[r²SCAN] Cu₈Ni(0001) surface (space group P3̄m1): E_surf = 1.58 J/m2
[r²SCAN+rVV10] MnAsSe₃(001) surface (space group C2/m): E_surf = 0.14 J/m2
[r²SCAN] Mg₇Sr₂ (space group R3̄m): net spin moment = 0.00 μ_B/atom
[HSE06] InMg₂CuS₄ (space group I4̄2m): computed band gap Eg = 2.42 eV